amorphous InGaZnO<sub>4</sub> with a low mass density of 5.24 g cm⁻³, random atom, non-defective by HSE06 ΔSCF on r2SCAN geometries (remark: not checked against measurements; a learned potential made the glass) -> mean Ga 2p core-level binding-energy shift over 16 sites (relative to the Ga mean in the defect-free film) -0.04 eV, XPS binding-energy shift of Ga 2p from the gallium average in the defect-free film (lowest value among 16 sites) -0.52 eV, Ga 2p core-level shift (CLS) from the mean Ga 2p BE of the defect-free film, maximum across 16 sites 0.45 eV, 1σ width of the Ga 2p core-level shift (CLS) distribution for 16 sites 0.25 eV, ΔE<sub>B</sub>(Ga 2p) relative to the Ga average in the defect-free film (mean of the 13 sites coordinated to 4 O) -0.01 eV, ΔE<sub>B</sub>(Ga 2p) relative to the Ga average in the defect-free film (mean of the 3 sites coordinated to 5 O) -0.15 eV